- clean Ru(0001) surface, C atom (in CO; bonded to O, and to 3 Ru of the surface) of the adsorbed product of the step Ru(dmbd)(CO)3 → Ru(dmbd)(CO)2* + CO* (dmbd = 2,3-dimethylbutadiene), coverage 0.99 per nm²: PBEsol ΔSCF on r²SCAN+rVV10 geometries (remark: its lab check passed, but had no case like this; the product may have lower forms) C 1s XPS peak position on a Fermi-referenced binding-energy scale calibrated with one measured line 285.15 eV